Crystal; Symmetry; Theory; Result
Cr8B; Pmmn; r2SCAN; formation energy -0.08 eV per atom
YCuNiS₄; Fmmm; r2SCAN+rVV10; V/N 18.5 Å3/atom